Simulation summary

* third transition state in the aqueous cleavage of the Si-Si bond of SiF-Si across the dimer of a nine-atom cage cut from Si(100) and capped with H (a cluster model of silicon) by OH⁻, 3 further explicit waters, etchant at 1 mol/L, associative path; at this point: H transfer: ωB97M-V/SMD//B3LYP-D4 intrinsic atomic orbital charge on the central Si 1.15 e, intrinsic atomic orbital charge on the leaving Si -0.22 e